DFT results

ωB97X-D3(BJ) predicts that the reactant complex of the gas-phase ligand exchange Sc(acac)3 + BH3 → ScH(acac)2 + BH2OC(CH3)(CHC(CH3)(O)) (singlet; acac: acetylacetonate) has a relative entropy at 298 K and 1 bar (vs. separated reactants) of -143.9 J/(mol K), a C···B separation in the additional bonding contact between the reactants of 1.81 angstrom, a Mayer bond order (MBO) of the additional C–B bond linking the reactants of 0.59 and a q$_{Hirshfeld}$ (first reactant fragment) of 0.39 e.

ωB97X-D3(BJ) gives an intermediate of the gas-phase ligand exchange W((CH3)3CN)2(N(CH3)2)2 + AlH3 → WH((CH3)3CN)2(N(CH3)2) + AlH2(N(CH3)2) (S = 0, new bonds formed and old bonds not yet broken) a relative entropy at 298 K and 1 bar (vs. separated reactants) of -181.5 J/(mol K), a W···Al separation in the additional bonding contact between the reactants of 2.94 angstrom, a Mayer bond order (MBO) of the additional W–Al bond linking the reactants of 0.18 and a q$_{Hirshfeld}$ (first reactant fragment) of 0.17 e.